orthorhombic Pt₅Mn (Cmmm, #65) ((010) plane strained biaxially by +2%) was studied in PBEsol+DMFT, where its largest long-lived d-shell local moment in the paramagnetic state equals 3.988 μ_B and its largest instantaneous d-shell moment m_inst equals 4.087 μ_B.

Within r2SCAN, orthorhombic CaO₂ (Cmcm, #63) is found to have a heat of formation of -2.1 eV atom⁻¹. Experiment gives CaO2 (tetragonal, I4/mmm) a formation enthalpy of -659 kJ/mol, or -2.28 eV/atom.

Within PBEsol, rhombohedral Al₃GaP₂Sb₂ (R3m, #160) (applied [112̄0]–[11̄00] shear of +3.6%) (remark: doubtful: differences from other cells or methods may come from unequal k-meshes, smearings or other settings; without LO-TO splitting) is found to have a maximum zone-center phonon frequency (no LO-TO splitting) of 425 1/cm.

Within HSE06+D3, Ga4Te2SeS (R3m) is found to have an average volume per atom of 27 Å³ per atom.